First-principles data

formula, symmetry, functional, V/N [Å³ per atom]
Hf2TaN4, C2/m, r2SCAN, 12.4
Ga2Sb(PO4)3, C2, r2SCAN, 15.2
Y5In2As, "Cmcm, orthorhombic", r2SCAN, 27.7
Sm3SnC, Pm-3m, r2SCAN, 25.3